HSE06 run on CuPd2Pt (001) surface [Cmcm], 3.8 Å thick layer finished: computed electronic band gap = 0.00 eV
PBEsol run on UFe2P2 [I4/mmm], Mn substituting for Fe, 1 in 10 (remark: doubtful) finished: total spin magnetic moment of the cell = 0.937 μB, maximum site-projected spin moment = 0.257 μB